Calculated properties

| Formula | Case | Functional | Remark | s-projected atomic spin population (PAW sphere) [electrons] | p-orbital spin population in the atom's PAW sphere [electrons] |
|---|---|---|---|---|---|
| low-density amorphous InGaZnO₄ (4.75 g/cm³) | O atom (neighbours Ga at 1.85 Å (which has 3 O), Ga at 1.88 Å (4 O), In at 2.16 Å (5 O); 3.07 Å from the defect) at an O vacancy (charge +1; the missing O was bonded to 1 In and 2 Ga; nearest metals Ga at 1.9 Å, In at 2.2 Å, Ga at 2.6 Å, Zn at 3.2 Å and Zn at 3.3 Å) | DFT-r2SCAN | a learned potential made the glass; this form is never the stable one in HSE06 | 0.007 | 0.041 |